{"compound": "bare Mo(110)", "system": "Cl atom (bonded to 3 Mo of the surface; one of 4 alike) of reacted Si2Cl6 (split into 2 × ClSi (on Mo) and 4 × Cl (on Mo)), coverage 0.89 per nm²", "method": "PBEsol ΔSCF on r2SCAN+rVV10 geometries", "remark": "its lab check passed, but had no case like this; other products may be lower", "Cl 2p3/2 XPS peak position on a Fermi-referenced binding-energy scale calibrated with one measured line [eV]": 199.34}
{"compound": "amorphous Al2O3 with 7.2 F per nm²", "system": "Cl atom (bonded to Ti, and to Al of the surface; Cl-Ti 2.66 Å, Cl-surface Al 2.30 Å) of intact adsorbed TiCl4, coverage 0.90 per nm²", "method": "r2SCAN ΔSCF on r2SCAN+rVV10 geometries", "remark": "its lab check passed, but had no case like this; one small patch, and a learned potential made the glass; the surface is metastable, as it has a lower form; partly dissociated, with a bond stretched by over 18%; a bond of the surface opens", "Cl 2p3/2 core-electron binding energy (CEBE) from the adsorbate-free substrate's vacuum level on a scale anchored to one measured line [eV]": 206.06}